r2SCAN meta-GGA run on La2Cl3I3 (P-6) finished: single-crystal elastic constant C13 = 27.60 GPa, single-crystal elastic constant C33 = 58.55 GPa, single-crystal elastic constant C44 = 20.89 GPa, Poisson's ratio (Voigt–Reuss–Hill average) = 0.280, longitudinal wave velocity of the polycrystalline aggregate = 3.217 km/s, v_t (polycrystal) = 1.779 km/s
BLYP+D4+SOC run on FrLi3S2 (P-3m1) finished: single-crystal elastic constant C13 = 6.31 GPa, single-crystal elastic constant C33 = 8.06 GPa, single-crystal elastic constant C44 = 6.21 GPa, Poisson's ratio (Voigt–Reuss–Hill average) = 0.284, longitudinal wave velocity of the polycrystalline aggregate = 2.312 km/s, v_t (polycrystal) = 1.270 km/s